Simulation summary

| compound | space group | case | method | result |
|---|---|---|---|---|
| intermetallic Ca2Rh2Sn | #15 | Mössbauer hyperfine parameters of 119Sn | r2SCAN | tin isomer shift referenced to SnO2 or CaSnO3 1.77 mm/s; Mössbauer quadrupole splitting of tin 1.10 mm/s; main component Vzz of the EFG tensor at Sn -13.2 ×10²¹ V/m²; quadrupole asymmetry parameter for tin 0.22 |
| intermetallic LaSc3Fe | #221 | - | r2SCAN | La 5d PDOS at EF (states/eV/La atom) 1.44; La 4f PDOS at EF (states/eV/La atom) 0.14; Sc 3d PDOS at EF (states/eV/Sc atom) 0.74; Fe 3d PDOS at EF (states/eV/Fe atom) 0.48 |